Calculated properties

Q: What does r²SCAN+rVV10 give for YbCsS2 (space group R-3m) (at 300 K)?
A: The phonon thermal conductivity in the a direction inside one 100 nm grain is 4.5 W m-1 K-1, the phonon thermal conductivity in the b direction inside one 100 nm grain is 4.5 W m-1 K-1 and the κL ∥ c (within one 100 nm grain) is 2.1 W m-1 K-1.

Task: estimate the DFT (r2SCAN) result for MgWO4 (magnesium wolframate) (space group P2/c) (at 300 K).
Answer: phonon thermal conductivity in the a direction inside one 100 nm grain 5.2 W m-1 K-1, phonon thermal conductivity in the b direction inside one 100 nm grain 4.3 W m-1 K-1 and κL ∥ c (within one 100 nm grain) 4.4 W m-1 K-1

Q: What does r²SCAN+rVV10 give for InSb2S4Cl (space group C2/m) (at 300 K)?
A: The phonon thermal conductivity in the a direction inside one 100 nm grain is 0.84 W m-1 K-1, the phonon thermal conductivity in the b direction inside one 100 nm grain is 2.1 W m-1 K-1 and the κL ∥ c (within one 100 nm grain) is 0.48 W m-1 K-1.

Q: What does DFT (r2SCAN) give for WGd6O12 (space group R-3) (at 300 K)?
A: The phonon thermal conductivity in the a direction inside one 100 nm grain is 2.5 W m-1 K-1, the phonon thermal conductivity in the b direction inside one 100 nm grain is 2.5 W m-1 K-1 and the κL ∥ c (within one 100 nm grain) is 3.2 W m-1 K-1.

Task: estimate the r²SCAN+U result for CoZnSr3O6 (space group C2/c) (at 600 K).
Answer: phonon thermal conductivity in the a direction inside one 100 nm grain 2.2 W m-1 K-1, phonon thermal conductivity in the b direction inside one 100 nm grain 1.6 W m-1 K-1 and κL ∥ c (within one 100 nm grain) 1.9 W m-1 K-1

Q: What does DFT (r2SCAN) give for Zn2CdMg2S5 (space group I-4m2) (at 600 K)?
A: The phonon thermal conductivity in the a direction inside one 100 nm grain is 3.5 W m-1 K-1, the phonon thermal conductivity in the b direction inside one 100 nm grain is 3.5 W m-1 K-1 and the κL ∥ c (within one 100 nm grain) is 1.1 W m-1 K-1.

Q: What does r²SCAN+rVV10 give for InAu2SbSe4 (space group P1) (at 300 K)?
A: The phonon thermal conductivity in the a direction inside one 100 nm grain is 0.34 W m-1 K-1, the phonon thermal conductivity in the b direction inside one 100 nm grain is 0.45 W m-1 K-1 and the κL ∥ c (within one 100 nm grain) is 0.42 W m-1 K-1.

Q: What does r²SCAN+U give for V4CrFeO12 (space group C2) (at 300 K)?
A: The phonon thermal conductivity in the a direction inside one 100 nm grain is 2.2 W m-1 K-1, the phonon thermal conductivity in the b direction inside one 100 nm grain is 2.7 W m-1 K-1 and the κL ∥ c (within one 100 nm grain) is 3.6 W m-1 K-1.

Q: What does DFT (r2SCAN) give for PrTaO4 (praseodymium orthotantalate) (space group P2_1/c) (at 600 K)?
A: The phonon thermal conductivity in the a direction inside one 100 nm grain is 1.3 W m-1 K-1, the phonon thermal conductivity in the b direction inside one 100 nm grain is 1.6 W m-1 K-1 and the κL ∥ c (within one 100 nm grain) is 2.3 W m-1 K-1.

Q: What does r²SCAN+U give for ilmenite-type NiMnO3 (space group R-3) (at 600 K)?
A: The phonon thermal conductivity in the a direction inside one 100 nm grain is 7.3 W m-1 K-1, the phonon thermal conductivity in the b direction inside one 100 nm grain is 7.3 W m-1 K-1 and the κL ∥ c (within one 100 nm grain) is 6.3 W m-1 K-1.

Q: What does DFT (r2SCAN) give for CuAuGa2O4 (space group P-6m2) (at 300 K)?
A: The phonon thermal conductivity in the a direction inside one 100 nm grain is 12 W m-1 K-1, the phonon thermal conductivity in the b direction inside one 100 nm grain is 12 W m-1 K-1 and the κL ∥ c (within one 100 nm grain) is 8.3 W m-1 K-1.

Task: estimate the DFT (r2SCAN) result for Fe3MnTe4 (space group Cm) (at 300 K).
Answer: phonon thermal conductivity in the a direction inside one 100 nm grain 1.5 W m-1 K-1, phonon thermal conductivity in the b direction inside one 100 nm grain 1.5 W m-1 K-1 and κL ∥ c (within one 100 nm grain) 1.7 W m-1 K-1

Task: estimate the DFT (r2SCAN) result for Ga2Se2S (space group Cc) (at 600 K).
Answer: phonon thermal conductivity in the a direction inside one 100 nm grain 1.1 W m-1 K-1, phonon thermal conductivity in the b direction inside one 100 nm grain 0.97 W m-1 K-1 and κL ∥ c (within one 100 nm grain) 1.6 W m-1 K-1

Q: What does DFT (r2SCAN) give for Ac2SrH4S2 (space group I4/mmm) (at 600 K)?
A: The phonon thermal conductivity in the a direction inside one 100 nm grain is 3.1 W m-1 K-1, the phonon thermal conductivity in the b direction inside one 100 nm grain is 3.1 W m-1 K-1 and the κL ∥ c (within one 100 nm grain) is 1.4 W m-1 K-1.

Q: What does DFT (r2SCAN) give for FeB2 (iron diboride) (space group Pnma) (at 600 K)?
A: The phonon thermal conductivity in the a direction inside one 100 nm grain is 14 W m-1 K-1, the phonon thermal conductivity in the b direction inside one 100 nm grain is 16 W m-1 K-1 and the κL ∥ c (within one 100 nm grain) is 15 W m-1 K-1.

Q: What does r²SCAN+U give for W2NiLi2O8 (space group P-1) (at 300 K)?
A: The phonon thermal conductivity in the a direction inside one 100 nm grain is 4.3 W m-1 K-1, the phonon thermal conductivity in the b direction inside one 100 nm grain is 3.9 W m-1 K-1 and the κL ∥ c (within one 100 nm grain) is 3.9 W m-1 K-1.

Task: estimate the DFT (r2SCAN) result for Li4Ca3Si2N6 (space group C2/m) (at 300 K).
Answer: phonon thermal conductivity in the a direction inside one 100 nm grain 3.8 W m-1 K-1, phonon thermal conductivity in the b direction inside one 100 nm grain 3.0 W m-1 K-1 and κL ∥ c (within one 100 nm grain) 3.6 W m-1 K-1

Task: estimate the r²SCAN+rVV10 result for defect chalcopyrite zinc aluminum telluride (at 300 K).
Answer: phonon thermal conductivity in the a direction inside one 100 nm grain 3.3 W m-1 K-1, phonon thermal conductivity in the b direction inside one 100 nm grain 3.3 W m-1 K-1 and κL ∥ c (within one 100 nm grain) 3.4 W m-1 K-1

Q: What does DFT (r2SCAN) give for Ba(BrO3)2 (space group C2/c) (at 300 K)?
A: The phonon thermal conductivity in the a direction inside one 100 nm grain is 1.2 W m-1 K-1, the phonon thermal conductivity in the b direction inside one 100 nm grain is 0.73 W m-1 K-1 and the κL ∥ c (within one 100 nm grain) is 1.1 W m-1 K-1.

Task: estimate the DFT (r2SCAN) result for Sr6HoScB6O18 (space group R-3) (at 300 K).
Answer: phonon thermal conductivity in the a direction inside one 100 nm grain 1.3 W m-1 K-1, phonon thermal conductivity in the b direction inside one 100 nm grain 1.3 W m-1 K-1 and κL ∥ c (within one 100 nm grain) 1.5 W m-1 K-1

Task: estimate the DFT (r2SCAN) result for delta1-lithium zinc orthophosphate (at 300 K).
Answer: phonon thermal conductivity in the a direction inside one 100 nm grain 3.5 W m-1 K-1, phonon thermal conductivity in the b direction inside one 100 nm grain 4.5 W m-1 K-1 and κL ∥ c (within one 100 nm grain) 3.8 W m-1 K-1

Q: What does DFT (r2SCAN) give for MnSr2S3 (space group Pnma) (at 600 K)?
A: The phonon thermal conductivity in the a direction inside one 100 nm grain is 0.94 W m-1 K-1, the phonon thermal conductivity in the b direction inside one 100 nm grain is 1.3 W m-1 K-1 and the κL ∥ c (within one 100 nm grain) is 0.70 W m-1 K-1.

Q: What does DFT (r2SCAN) give for YbVO4 (space group I41/amd) (at 600 K)?
A: The phonon thermal conductivity in the a direction inside one 100 nm grain is 2.1 W m-1 K-1, the phonon thermal conductivity in the b direction inside one 100 nm grain is 2.1 W m-1 K-1 and the κL ∥ c (within one 100 nm grain) is 2.8 W m-1 K-1.

Task: estimate the DFT (r2SCAN) result for Sr11Ir4O24 (space group I41/a) (at 300 K).
Answer: phonon thermal conductivity in the a direction inside one 100 nm grain 0.94 W m-1 K-1, phonon thermal conductivity in the b direction inside one 100 nm grain 0.94 W m-1 K-1 and κL ∥ c (within one 100 nm grain) 0.85 W m-1 K-1

Q: What does r²SCAN+rVV10 give for Bi2In4S9 (space group P21/m) (at 300 K)?
A: The phonon thermal conductivity in the a direction inside one 100 nm grain is 0.42 W m-1 K-1, the phonon thermal conductivity in the b direction inside one 100 nm grain is 1.4 W m-1 K-1 and the κL ∥ c (within one 100 nm grain) is 0.46 W m-1 K-1.

Task: estimate the r²SCAN+rVV10 result for Ga2SiTe (space group I-42d) (at 600 K).
Answer: phonon thermal conductivity in the a direction inside one 100 nm grain 3.4 W m-1 K-1, phonon thermal conductivity in the b direction inside one 100 nm grain 3.4 W m-1 K-1 and κL ∥ c (within one 100 nm grain) 2.7 W m-1 K-1

Task: estimate the DFT (r2SCAN) result for Cr3NiS6 (space group R-3) (at 600 K) (remark: metallic, and in good metals electrons carry most of the heat; the lattice part leaves out scattering by electrons, so may be too high).
Answer: phonon thermal conductivity in the a direction inside one 100 nm grain 2.5 W m-1 K-1, phonon thermal conductivity in the b direction inside one 100 nm grain 2.5 W m-1 K-1 and κL ∥ c (within one 100 nm grain) 1.2 W m-1 K-1

Q: What does DFT (r2SCAN) give for RbTlMgF4 (space group I4mm) (at 300 K)?
A: The phonon thermal conductivity in the a direction inside one 100 nm grain is 1.8 W m-1 K-1, the phonon thermal conductivity in the b direction inside one 100 nm grain is 1.8 W m-1 K-1 and the κL ∥ c (within one 100 nm grain) is 0.52 W m-1 K-1.

Task: estimate the DFT (r2SCAN) result for Sr2MgB2O6 (space group C2/m) (at 300 K).
Answer: phonon thermal conductivity in the a direction inside one 100 nm grain 3.8 W m-1 K-1, phonon thermal conductivity in the b direction inside one 100 nm grain 3.9 W m-1 K-1 and κL ∥ c (within one 100 nm grain) 2.8 W m-1 K-1

Q: What does r²SCAN+rVV10 give for Sc2GeBr2 (space group R-3m) (at 600 K)?
A: The phonon thermal conductivity in the a direction inside one 100 nm grain is 3.5 W m-1 K-1, the phonon thermal conductivity in the b direction inside one 100 nm grain is 3.5 W m-1 K-1 and the κL ∥ c (within one 100 nm grain) is 0.38 W m-1 K-1.

Q: What does DFT (r2SCAN) give for Y3ONSe2 (space group C2/m) (at 600 K)?
A: The phonon thermal conductivity in the a direction inside one 100 nm grain is 1.5 W m-1 K-1, the phonon thermal conductivity in the b direction inside one 100 nm grain is 2.7 W m-1 K-1 and the κL ∥ c (within one 100 nm grain) is 1.4 W m-1 K-1.

Task: estimate the DFT (r2SCAN) result for PdDy2BaO5 (space group P4/mbm) (at 600 K).
Answer: phonon thermal conductivity in the a direction inside one 100 nm grain 1.6 W m-1 K-1, phonon thermal conductivity in the b direction inside one 100 nm grain 1.6 W m-1 K-1 and κL ∥ c (within one 100 nm grain) 2.0 W m-1 K-1